Simulation summary

Task: estimate the r²SCAN molecular dynamics result for one impact of a neutral 50 eV Ar atom on aminated monoclinic HfO2(001), with 3.8 bridging NH2 and 3.8 bridging OH per nm², after adding 3.8 HF per nm² (θ = 0° from the surface normal, impact parameter b = 0.12 Å (F, height 0.3 Å) and 1.94 Å (Hf, depth 0.8 Å), T_slab = 0 K, depth = 0 at the topmost host atom, negative above) (remark: one trajectory, not a mean).
Answer: depth of the projectile at t = 0.8 fs -3.82 Å, depth of the projectile at t = 5 fs -3.17 Å, depth of the projectile at t = 9.2 fs -2.52 Å, depth of the projectile at t = 13.4 fs -1.89 Å, depth of the projectile at t = 17.8 fs -1.32 Å and depth of the projectile at t = 18.8 fs -1.22 Å

Task: estimate the r²SCAN molecular dynamics result for one impact of a neutral 5 eV Cl atom on monolayer of WS2 (incident along the normal, aimed at a point 0.1 Å from the highest W atom, on a line that passes 1.77 Å from S at the top and 1.80 Å from S at the top, slab at 0 K, depths below the host's highest atom, negative above it) (remark: one trajectory, not a mean).
Answer: depth of the projectile at t = 95.7 fs -2.05 Å, depth of the projectile at t = 113.1 fs -2.63 Å, depth of the projectile at t = 130.5 fs -3.21 Å and depth of the projectile at t = 148.6 fs -3.78 Å

Q: What does r²SCAN molecular dynamics give for one impact of a neutral 50 eV Xe atom on Cl-terminated Si(100)-(2×1) (one Cl per dimer atom) (θi = 0°, b = 1.91 Å from Si at −1.2 Å and 0.14 Å from Si at −2.5 Å relative to the top, T_slab = 0 K, at max force on the projectile) (remark: the slab is thin for this impact; one trajectory, not a mean)?
A: The instantaneous penetration depth of the projectile from the topmost host atom (negative above it) is 0.93 Å.

Q: What does r²SCAN molecular dynamics give for one impact of a neutral 25 eV Ar atom on β-Si3N4(0001) (6.0 NH2, 6.0 NH per nm²) after NH2 → F exchange at 4.0 per nm² (perpendicular incidence, aimed 0.1 Å off the highest Si atom, path 0.54 Å from H (0.8 Å above the top) and 0.95 Å from N (at the top), substrate at 0 K, depths from the host's highest atom, positive downward, negative above) (remark: one trajectory, not a mean)?
A: The depth of the projectile at t = 45.4 fs is -0.04 Å, the depth of the projectile at t = 46.9 fs is 0.00 Å, the depth of the projectile at t = 86.9 fs is -0.51 Å, the depth of the projectile at t = 102.6 fs is -1.06 Å, the depth of the projectile at t = 117 fs is -1.61 Å and the depth of the projectile at t = 144 fs is -2.68 Å.

Q: What does r²SCAN molecular dynamics give for one impact of a neutral 25 eV O atom on clean Cu(111) (incidence along the surface normal, impact parameters of 0.71 Å and 1.90 Å with respect to two first-layer Cu atoms, surface temperature 0 K, depth counted downward from the top host atom) (remark: one trajectory, not a mean)?
A: The depth of the projectile at t = 0.5 fs is -2.81 Å, the depth of the projectile at t = 4.1 fs is -2.18 Å, the depth of the projectile at t = 7.6 fs is -1.55 Å, the depth of the projectile at t = 11.3 fs is -0.93 Å, the depth of the projectile at t = 12.6 fs is -0.77 Å and the depth of the projectile at t = 16.1 fs is -0.58 Å.

Task: estimate the r²SCAN molecular dynamics result for one impact of a neutral 50 eV Ar atom on α-quartz SiO2(0001) hydroxylated with 9.7 geminal silanols per nm² (incident along the normal, aimed at a point 0.1 Å from the highest Si atom, on a line that passes 1.36 Å from O at the top and 1.42 Å from O 0.2 Å below the top, slab at 0 K, depths below the host's highest atom, negative above it) (remark: one trajectory, not a mean).
Answer: depth of the projectile at t = 36 fs -0.11 Å, depth of the projectile at t = 59.4 fs -0.53 Å, depth of the projectile at t = 82 fs -1.03 Å, depth of the projectile at t = 104.8 fs -1.56 Å, depth of the projectile at t = 127.7 fs -2.10 Å and depth of the projectile at t = 149.6 fs -2.63 Å